* amorphous InGaZnO4 of low density (4.75 g/cm³), Zn atom (neighbours O at 1.90, 1.98, 1.99 and 2.16 Å; nearest metal Ga at 2.83 Å), defect-free, quenched sample 1: r2SCAN ΔSCF (remark: not checked against measurements; a learned potential made the glass) Zn 2p core-level binding energy shift relative to the Zn average in the defect-free film -0.17 eV